r²SCAN+rVV10 run on bare Ru(0001), Mo atom (in Cl3Mo; bonded to 3 Cl, and to 3 Ru of the surface) of the adsorbed product of the step MoCl4* → MoCl3* + Cl* (earlier: MoCl5 dissociates at its bond to Cl), coverage 0.99 per nm² (remark: the product may have lower forms) finished: shortest bond length Mo-Cl = 2.36 Å, longest bond length Mo-Cl = 2.58 Å, shortest bond length Mo-Ru (to the surface) = 2.18 Å, longest bond length Mo-Ru (to the surface) = 2.86 Å, height above the adsorbate-free surface's top heavy atom = 1.9 Å